Calculations on the neutral phosphorus vacancy (site 1 of 2) in monoclinic Al5P2AsSb2 (#8) (supercell size: 30 atoms, reference: pure elements) with PBEsol yield a formation energy of 3.26 eV. Calculations on a neutral Ge-on-Pd antisite (site 2 of 4) in Zr2Pd9Ge (P4/mmm) (24-atom cell, from the pure elements) with SevenNet-0 (machine-learned potential) yield a formation energy of 0.39 eV. With r²SCAN, we obtain for a neutral Cd vacancy (site 1 of 3) in Rb2Cd5As4 (Cmcm) (44-atom cell, from the pure elements) a formation energy of 1.75 eV. With PBEsol, we obtain for the neutral aluminum vacancy in hexagonal Al3CuLa2 (#194) (supercell size: 36 atoms, reference: pure elements) a formation energy of 2.02 eV. Calculations on the neutral oxygen vacancy (site 1 of 8) in monoclinic Zr4Sr3BaO12 (#6) (supercell size: 40 atoms, reference: pure elements) with r²SCAN yield a formation energy of 7.08 eV. With PBEsol, we obtain for a neutral chromium interstitial in monoclinic Cr2FeKO8 (#12) (supercell size: 36 atoms, reference: pure elements) (remark: not the ground state) a formation energy of -0.87 eV. With PET-OMat-S (machine-learned potential), we obtain for the neutral oxygen vacancy in alpha-cristobalite GeO2 (24-atom supercell, Ge-rich conditions) a formation energy of 0.59 eV. With r²SCAN, we obtain for a neutral molybdenum interstitial in orthorhombic AlMoSr4O8 (#65) (supercell size: 28 atoms, reference: pure elements) (remark: doubtful) a formation energy of 7.40 eV. Calculations on the neutral niobium vacancy in hexagonal Ga3PtNb2 (#194) (supercell size: 36 atoms, reference: pure elements) with r²SCAN yield a formation energy of 2.78 eV. Calculations on the neutral scandium vacancy in rhombohedral Sc2NO (#166) (supercell size: 28 atoms, reference: pure elements) with AM05 (remark: doubtful: it includes the strain energy of another functional's geometry) yield a formation energy of 2.99 eV. With mBEEF, we obtain for the neutral americium vacancy in fluorite-type AmO2 (24-atom supercell, Am-rich conditions) (remark: doubtful: it includes the strain energy of another functional's geometry) a formation energy of 9.96 eV. With PBEsol, we obtain for a neutral oxygen interstitial in triclinic Cd6SeTe5 (#1) (supercell size: 24 atoms, reference: pure elements) a formation energy of -0.20 eV.